Task: estimate the DFT-HSE06 result for chalcopyrite silver gallium sulfide in I-42d (remark: doubtful: two programs disagree under PBEsol).
Answer: calculated energy band gap 2.30 eV
When it is measured, the band gap is 2.55 eV (chalcopyrite).

Q: What does DFT (LDA) give for C$_{10}$H$_{14}$O$_{4}$Pt in P-1 (under 6 GPa pressure)?
A: The calculated energy band gap is 1.82 eV.

Q: What does HISS give for Nb$_{3}$Pt in Pm-3n (lattice fixed to that of Hf$_{3}$Pt)?
A: The calculated energy band gap is 0.00 eV.
Measurements on unstrained Nb3Pt (A15, Pm-3n) find a band gap of 0 eV (a metal, no gap).

Task: estimate the r2SCAN+D3(BJ) result for Al3GaGe4Se4 in R-3m.
Answer: calculated energy band gap 0.89 eV

Task: estimate the revPBE0 result for In$_{2}$Ga$_{2}$S$_{3}$Te in Pm.
Answer: calculated energy band gap 2.33 eV

Q: What does HSE06+D3(BJ) give for YAuSTe in R-3m?
A: The calculated energy band gap is 0.61 eV.

Q: What does DD-PBE0 give for C$_{18}$H$_{10}$Cl$_{2}$ in P-1?
A: The calculated energy band gap is 2.52 eV.

Q: What does DFT-HSE06 give for MgGaAlSe2TeS in P1?
A: The calculated energy band gap is 2.84 eV.